According to PET-OMat-S (machine-learned potential), rhombohedral Cd3Zn2Se2Te3 [R3m, No. 160] (remark: without LO-TO splitting) has a highest phonon wavenumber at q = 0 (without LO–TO splitting) of 205 1/cm.

At the evGW@r2SCAN level, rhombohedral RbBiSTe [R3m, No. 160] shows a calculated direct gap Eg,dir of 2.365 eV.